r2SCAN molecular dynamics run on Si(100)-(2×1):F with one F per dimer Si atom, one impact of a neutral 50 eV Ar atom, incident along the normal, aimed at a point 0.1 Å from the middle of the widest gap between the top atoms, on a line that passes 1.89 Å from Si 1.2 Å below the top and 0.15 Å from Si 2.5 Å below the top, slab at 0 K, depths below the host's highest atom, negative above it (remark: one trajectory, not a mean) finished: slab kinetic energy at 0.8 fs = 0.00 eV, slab kinetic energy at 5 fs = 0.00 eV, slab kinetic energy at 9.2 fs = 0.00 eV, slab kinetic energy at 13.4 fs = 0.00 eV, slab kinetic energy at 17.6 fs = 0.01 eV, slab kinetic energy at 21.8 fs = 0.03 eV